At the DFT-r2SCAN level, SiC (polytype 4H, P63mc) with 3.8×10²⁰ cm⁻³ of As impurities at 0.781% occupancy of the C sublattice (periodic array of neutral dopants, site beside 4 Si (hexagonal), at the undoped r2SCAN lattice, site symmetry 3m, no spin-orbit coupling) (remark: not checked against measurements; another form is close in energy, and other methods may prefer it) shows a Fermi energy above the conduction band edge for jellium doping of the pure host to the same electron density of 0.212 eV.
According to DFT-r2SCAN, InGaZnO4 in the R3m structure with 11.1% Ta occupancy of the Ga positions (dopant density 1.4×10²¹ cm⁻³) (crystal with Ga and Zn in separate layers, periodic array of neutral dopants, at the undoped r2SCAN lattice, no spin-orbit coupling) (remark: not checked against measurements) has a Fermi level relative to the conduction band minimum in the rigid-band model of the undoped host with the same number of electrons of 1.875 eV and a rigid-band density of states at the Fermi level of the undoped host at the same electron concentration of 3.1e+21 per eV per cm³.
According to LAK on r²SCAN geometries, 3C-SiC (F-43m) with Te on 1.56% of the C sites (7.6×10²⁰ cm⁻³) (periodic array of neutral dopants, at the undoped r2SCAN lattice, no spin-orbit coupling) (remark: not checked against measurements; the Fermi level is uncertain) has an electron Fermi energy referenced to the conduction band edge of 0.437 eV.
At the DFT-r2SCAN level, 4H-SiC (P63mc) with As on 1.56% of the C sites (7.6×10²⁰ cm⁻³) (periodic array of neutral dopants, site beside 4 Si (hexagonal), at the undoped r2SCAN lattice, site symmetry 3m, no spin-orbit coupling) (remark: not checked against measurements; another form is close in energy, and other methods may prefer it) shows a Fermi energy above the conduction band edge for jellium doping of the pure host to the same electron density of 0.290 eV.
According to DFT-r2SCAN, In-site-doped In2O3 (Ia-3) with [Sn]/([Sn] + [In]) = 3.12% (9.5×10²⁰ cm⁻³) (periodic array of neutral dopants, site beside 6 O, at the undoped r2SCAN lattice, site symmetry -3, no spin-orbit coupling) (remark: not checked against measurements; another form is close in energy, and other methods may prefer it) has a Fermi level relative to the conduction band minimum in the rigid-band model of the undoped host with the same number of electrons of 1.207 eV and a rigid-band density of states at the Fermi level of the undoped host at the same electron concentration of 1.6e+21 per eV per cm³.
At the DFT-r2SCAN level, Sn-doped InP (F-43m, 6.25% of In sites substituted, 1.2×10²¹ cm⁻³) (periodic array of neutral dopants, at the undoped r2SCAN+rVV10 lattice, no spin-orbit coupling) (remark: not checked against measurements; the sampled k-points may miss some valleys) shows a Fermi energy above the conduction band edge for jellium doping of the pure host to the same electron density of 1.031 eV.
According to HSE06 on r²SCAN geometries, As-substituted 4H-SiC (P63mc, 2.08% of C atoms replaced, dopant density 1.0×10²¹ cm⁻³) (periodic array of neutral dopants, site beside 4 Si (hexagonal), at the undoped r2SCAN lattice, site symmetry 3m, no spin-orbit coupling) (remark: not checked against measurements; another form is close in energy, and other methods may prefer it; the Fermi level is uncertain) has an electron Fermi energy referenced to the conduction band edge of 0.307 eV.
According to LAK on r²SCAN geometries, Sb-doped SiGe (F-43m, 6.25% of Ge sites substituted, 1.5×10²¹ cm⁻³) (ordered alloy, periodic array of neutral dopants, at the undoped r2SCAN lattice, no spin-orbit coupling) (remark: not checked against measurements; the sampled k-points may miss some valleys) has a Fermi energy above the conduction band edge for jellium doping of the pure host to the same electron density of 0.348 eV.
At the LAK on r²SCAN geometries level, sulfur-doped P6₃mc GaN with 2.08% substitution on the nitrogen sublattice (9.2×10²⁰ dopant atoms/cm³) (periodic array of neutral dopants, at the undoped r2SCAN lattice, no spin-orbit coupling) (remark: not checked against measurements) shows a Fermi energy above the conduction band edge for jellium doping of the pure host to the same electron density of 1.137 eV.
According to HSE06 on r²SCAN geometries, S-doped GaAs (F-43m, 6.25% of As sites substituted, 1.4×10²¹ cm⁻³) (periodic array of neutral dopants, at the undoped r2SCAN lattice, no spin-orbit coupling) (remark: not checked against measurements) has a Fermi level relative to the conduction band minimum in the rigid-band model of the undoped host with the same number of electrons of 0.851 eV and a rigid-band density of states at the Fermi level of the undoped host at the same electron concentration of 7.5e+21 per eV per cm³.
At the LAK on r²SCAN geometries level, Si3Ge in the P-4m2 structure with 4.17% Bi occupancy of the Si sublattice (1.5×10²¹ cm⁻³) (ordered alloy, periodic array of neutral dopants, site beside 2 Si and 2 Ge, at the undoped r2SCAN lattice, site symmetry mm2, no spin-orbit coupling) (remark: not checked against measurements; another form is close in energy, and other methods may prefer it; the sampled k-points may miss some valleys) shows an electron Fermi energy referenced to the conduction band edge of 0.404 eV.
At the DFT-r2SCAN level, the 3C polytype of SiC (F-43m) in which bismuth substitutes for 0.926% of the carbon atoms (4.5×10²⁰ dopants per cm³) (periodic array of neutral dopants, at the undoped r2SCAN lattice, no spin-orbit coupling) (remark: not checked against measurements; the Fermi level is uncertain) shows an electron Fermi energy referenced to the conduction band edge of 0.232 eV.